r²SCAN on HSE06 geometries gives the (Si_Ga + Ca_Ga) complex in β-gallium oxide [C2/m] (charge +1, spin 1/2, on the Ga site with 4 O at a mean 1.84 Å and the Ga site with 6 O at a mean 2.00 Å, about C1 symmetry, nucleus: O with 3 Ga at 1.86 to 1.97 Å, 2.71 Å from the atom with the most spin) (remark: in a test radical the isotropic part was over 25% off the all-electron value) a ¹⁷O hyperfine coupling (A_xx + A_yy + A_zz)/3 of -12.5 MHz and a ¹⁷O anisotropic HFCC A_aniso (A∥ = A_iso + 2A_aniso) of -12.0 MHz.